Q: What does r2SCAN+rVV10 give for the reaction O-HfBr3* + H2S → O-HfBr2(SH)* + HBr (co-reactant's ligand exchange; following O-H* + HfBr4 → O-HfBr3* + HBr; the grafted Hf is bonded to one O and one OH of the surface) on hydroxylated (101) surface of α-cristobalite SiO₂, 4.9 OH nm⁻², all single silanols (1.63 nm² cell)?
A: The d(H–Br) at the TS (bond formed) is 1.62 Å, the d(Hf–S) at the TS (bond formed) is 2.56 Å, the d(S–H) at the TS (bond cleaved) is 1.74 Å, the d(Hf–Br) at the TS (bond cleaved) is 3.67 Å and the lower bound on the imaginary vibrational wavenumber of the transition state is 68 1/cm.